Calculated properties

wurtzite GaN (P63mc), Ga on N's site, charge +3, spin 1/2, about Cs symmetry, nucleus: Ga with 2 N at 2.13 Å and 3 Ga at 2.38 to 2.39 Å, part of the defect and with the most spin by PBEsol on HSE06 geometries (remark: this charge is never the stable one; the isotropic part lacks core polarization) => isotropic ⁶⁹Ga hyperfine coupling a 498 MHz, axial ⁶⁹Ga hyperfine coupling b (A∥ = a + 2b) 111 MHz